Simulation summary

crystal & space group & system & functional & remark & work function [eV] \\
\hline
Co$_2$ZnSi & - & (110)-oriented film, about 11 Å thick (on the ordered crystal's own axes), with Ni for the outermost Co & DFT-HSE06 & doubtful & 4.60 \\
Fe$_2$Ir$_3$Zn & P4/mmm, tetragonal & (101)-oriented surface, 7.8 Å film & DFT-HSE06 & doubtful & 4.46 \\